Computed values

1. orthorhombic Y3Ir (#62): r²SCAN L* 74, a* 3, yellowness (b*) 3, C* value in CIELAB color space 4
2. monoclinic CuPdTe4 (#10): r2SCAN+rVV10 L* 80, a* 1, yellowness (b*) 2, C* value in CIELAB color space 2
3. Cu5Ga3 (Cmcm): r²SCAN L* 87, a* -1, yellowness (b*) 3, C* value in CIELAB color space 3
4. L10 VPt: r²SCAN L* 83, a* 0.00, yellowness (b*) 1, C* value in CIELAB color space 1